Simulation summary

compound	system	theory	remark	result
Si(111) whose top-layer Si atoms each carry one H	etch step Cl2(g) → Cl (on a further Si) + Cl (on a further Si), with the surface's Si-Si and Si-Si parted (the first reaction of Cl2 near the Si-Si back bond of (*Si)SiCl3; once the site has reacted with 2 HCl), 1.15 nm² surface cell	transition-state theory on HSE06-D3(BJ)//r2SCAN+rVV10	r2SCAN+rVV10 missed its lab check on barriers; another bond may react more easily; its electronic state is in doubt	log10 of the rate per empty site in s⁻¹ for gas-phase reactant at 1 Torr crossing the barrier at 25 °C -10.1; log10 of the rate per empty site in s⁻¹ for gas-phase reactant at 1 Torr crossing the barrier at 250 °C -4.4; log10 of the rate per empty site in s⁻¹ for gas-phase reactant at 1 Torr crossing the barrier at 600 °C -1.1; log10 k (k in s⁻¹) at 25 °C, starting from the adsorbed state -5.1; log10 k (k in s⁻¹) at 250 °C, starting from the adsorbed state 2.4; log10 k (k in s⁻¹) at 600 °C, starting from the adsorbed state 6.4
a-InGaZnO₄ cooled at a rate of 3 × 10¹² K/s	O atom (of a hydroxyl; neighbours In at 2.12 Å (which has 6 O), In at 2.14 Å (6 O); H at 0.980 Å; 0.98 Å from the defect) at interstitial H (charge +1; as a hydroxyl; nearest metals Ga at 2.5 Å, Ga at 2.5 Å, In at 2.7 Å, In at 2.7 Å and In at 3.0 Å)	r2SCAN with a full core hole	such values missed their lab check; a learned potential made the glass	O K-edge absorption onset shift relative to the same atom without the defect 2.36 eV; centre-of-gravity shift of the O K-edge absorption spectrum with respect to the same atom in the defect-free cell 1.30 eV
hydroxylated α-cristobalite SiO₂(101) (4.9 OH/nm², single silanols)	etch step (*O)3TiF + HCl(g) → (*O)2TiClF···*OH (HCl adding across the Ti-O back bond; Ti in place of the reacting Si atom), 1.63 nm² surface cell	transition-state theory on rev-vdW-DF2//r2SCAN+rVV10	r2SCAN+rVV10 missed its lab check on barriers	log10 reaction rate (s⁻¹ per free site, from gas, 1 Torr, 25 °C) 0.6; log10 reaction rate (s⁻¹ per free site, from gas, 1 Torr, 250 °C) 1.4; log10 reaction rate (s⁻¹ per free site, from gas, 1 Torr, 600 °C) 2.0; log₁₀ of the surface reaction rate constant k (s⁻¹) from the adsorbed state at 25 °C 3.1; log₁₀ of the surface reaction rate constant k (s⁻¹) from the adsorbed state at 250 °C 7.0; log₁₀ of the surface reaction rate constant k (s⁻¹) from the adsorbed state at 600 °C 9.1
Ru on Pd(110) in pseudomorphic registry	2 monolayers	r2SCAN+rVV10	the program warned about an electronic state; the slab's magnetism may be an artefact	work function 4.49 eV; min. distance, first deposited layer to substrate palladium atoms 2.81 angstrom; mean Bader charge per first-layer atom 0.10 e; layer-resolved Hirshfeld spin moment per atom of the top layer, absolute value 0.09 μB; d-band center of the topmost atomic layer (E_F = 0) -1.46 eV